{"formula": "α-alumina", "sg": "R-3c", "case": "point defect W_{i}, μ_tot(q = +6) = 0 μB, μ_tot(q = +5) = 1 μB, q = +5 in a metastable atomic configuration", "xc": "DD-r²SCAN", "remark": "the same atoms are lower as another defect; one charge is never the lowest (negative U); an unsure charge correction; such values missed their lab check", "Franck–Condon energy EFC in final charge state +6, from the ground-state geometry of initial charge state +5 [eV]": 1.24, "dimensionless Huang–Rhys coupling constant S for the defect relaxing in charge state +6 from its charge +5 geometry": 15, "effective vibrational quantum ħΩ at charge +6 along the generalized coordinate Q between charge states +6 and +5 [meV]": 76, "Franck–Condon energy EFC in final charge state +5, from the ground-state geometry of initial charge state +6 [eV]": 1.26, "dimensionless Huang–Rhys coupling constant S for the defect relaxing in charge state +5 from its charge +6 geometry": 15, "effective vibrational quantum ħΩ at charge +5 along the generalized coordinate Q between charge states +6 and +5 [meV]": 76}